Compound, Symmetry, System, Theory, Result
AlB₃N₃P, "Cm, No. 8", +2% (001) biaxial strain, DFT-PBEsol, a-axis length 12.46 Å; b-axis lattice constant 2.843 Å; lattice parameter c 4.860 Å; density 2.698 g/cm3; mean nearest-neighbour distance 1.582 Å; shortest N nearest-neighbour distance 1.396 Å
Sm₂CuO₄, "I4/mmm, No. 139", lattice fixed to that of La₂CuO₄, DFT-PBEsol, mean nearest-neighbour distance 2.188 Å; avg. NN distance at the Sm site (4 neighbors) 2.343 Å
InI₃, -, two-dimensional (2D) nanosheet, DFT-PBEsol, electron affinity 4.48 eV
Na₂NbNO₆, "R32, No. 155", -, DFT-PBE, computed E_g^dir 2.188 eV